First-principles data

Crystal & Case & Theory & Remark & Initial-state ΔBE(O 1s) vs. the O mean in the defect-free film [eV] & Initial-state oxygen 1s core-electron binding energy minus that of the same atom without the defect [eV] \\
\hline
non-crystalline In-Zn oxide of metal composition In:Zn = 1:5 & O atom (bonded to 1 In and 2 Zn; 3.93 Å from the defect) at interstitial H (charge +1; as a hydroxyl; nearest metals Zn at 2.4 Å, Zn at 2.5 Å, Zn at 2.5 Å, Zn at 2.6 Å and Zn at 2.7 Å) & DFT (r2SCAN) & not checked against measurements; a learned potential made the glass; includes a lasting rearrangement of the glass; without the cell's charged background, about 0.2 eV higher per unit of positive charge; with the core hole its sign may differ & -0.31 & -0.02 \\
amorphous-phase InGaZnO$_4$ & O atom (bonded to 2 Ga and 2 Zn; 2.86 Å from the defect) at interstitial H (charge -1; as H on metal; nearest metals Ga at 1.6 Å, Ga at 2.6 Å, In at 2.7 Å, Zn at 2.9 Å and Ga at 3.0 Å) & DFT (r2SCAN) & not checked against measurements; a learned potential made the glass; usually not the lowest form at this charge; without the cell's charged background, about 0.2 eV higher per unit of positive charge; with the core hole its sign may differ & 0.19 & -0.07 \\